First-principles data

At the r2SCAN+rVV10 level, CdZnAsBr in No. 160 shows a mean Bader charge (Cd) of 0.70 e, a mean Bader charge (Zn) of 0.56 e, a mean Bader charge (As) of -0.70 e and a mean Bader charge (Br) of -0.56 e.

At the r2SCAN meta-GGA level, Cr(Se2O5)(SeO4) in No. 9 shows a mean Bader charge (Cr) of 2.12 e, a mean Bader charge (Se) of 2.41 e and a mean Bader charge (O) of -1.04 e.

At the r2SCAN meta-GGA level, In2Ga9Al in No. 123 shows a mean Bader charge (In) of 0.21 e, a mean Bader charge (Ga) of -0.14 e and a mean Bader charge (Al) of 0.82 e.

According to r2SCAN+rVV10, Lu2BiGaS6 in No. 11 has a mean Bader charge (Lu) of 1.99 e, a mean Bader charge (Bi) of 1.37 e, a mean Bader charge (Ga) of 1.32 e and a mean Bader charge (S) of -1.11 e.

At the r2SCAN meta-GGA level, AgRuTeO6 in P-31c shows a mean Bader charge (Ag) of 0.90 e, a mean Bader charge (Ru) of 2.08 e, a mean Bader charge (Te) of 3.32 e and a mean Bader charge (O) of -1.05 e.

At the r2SCAN meta-GGA level, ordered Sn0.5Ge0.5 in No. 186 shows a mean Bader charge (Sn) of 0.38 e and a mean Bader charge (Ge) of -0.38 e.

According to r2SCAN meta-GGA, BeB12C2 in No. 166 has a mean Bader charge (Be) of 1.71 e, a mean Bader charge (B) of 0.27 e and a mean Bader charge (C) of -2.47 e.

According to r2SCAN+rVV10, C26H32N2 in No. 2 has a mean Bader charge (C) of 0.08 e, a mean Bader charge (H) of 0.01 e and a mean Bader charge (N) of -1.18 e.

At the r2SCAN meta-GGA level, polonium(IV) oxide in No. 225 shows a mean Bader charge (Po) of 2.47 e and a mean Bader charge (O) of -1.24 e.

According to r2SCAN meta-GGA, BaAg2Ta2O7 in No. 139 has a mean Bader charge (Ag) of 0.64 e, a mean Bader charge (Ba) of 1.58 e, a mean Bader charge (Ta) of 3.02 e and a mean Bader charge (O) of -1.27 e.

According to r2SCAN+U, trirutile Ta2VO6 has a mean Bader charge (Ta) of 3.03 e, a mean Bader charge (V) of 1.65 e and a mean Bader charge (O) of -1.28 e.

At the r2SCAN meta-GGA level, Hf2ZrNbN in No. 123 shows a mean Bader charge (Hf) of 1.00 e, a mean Bader charge (Zr) of 1.14 e, a mean Bader charge (Nb) of -1.09 e and a mean Bader charge (N) of -2.04 e.